DFT results

revTPSS predicts that a neutral vacancy on the Se sublattice (site 3 of 5) in SnGe7Se7Te (Pmm2) (32-atom cell, from the pure elements) (remark: doubtful: it includes the strain energy of another functional's geometry) has a defect formation energy of 2.09 eV.

MACE-MPA-0 (machine-learned potential) gives a neutral vacancy on the O sublattice (site 5 of 6) in a sheet of HBiSe2O6 (30-atom cell, from the pure elements) a defect formation energy of 2.13 eV.

DFT-HSE06 predicts that a neutral C vacancy (next to 1 Ta, 2 W and 3 Zr) in Zr2TaWC4 (P2/m) (32-atom cell, from the pure elements) (remark: doubtful: it includes the strain energy of another functional's geometry) has a defect formation energy of 0.08 eV.

DFT-r2SCAN predicts that a neutral vacancy on the Se sublattice (3-fold site) in Tl2ZrSe3 (P21/m) (24-atom cell, from the pure elements) has a defect formation energy of 3.55 eV.

DFT-PBEsol gives a neutral Ta vacancy (site 1 of 7) in Ta7NbN4 (P3m1) (48-atom cell, from the pure elements) a defect formation energy of 2.80 eV.

DFT-r2SCAN gives a neutral vacancy on the O sublattice (3-fold site) in CaNi2P2O8 (R-3) (52-atom cell, from the pure elements) a defect formation energy of 4.43 eV.

DFT-PBEsol gives a neutral vacancy on the Ta sublattice in LaTaN2O (Pmc21) (40-atom cell, from the pure elements) a defect formation energy of 13.19 eV.

DFT-HSE06 predicts that neutral Ta on the Si site in TaNb2SiC4 (P3m1) (32-atom cell, from the pure elements) (remark: doubtful: it includes the strain energy of another functional's geometry) has a defect formation energy of -0.54 eV.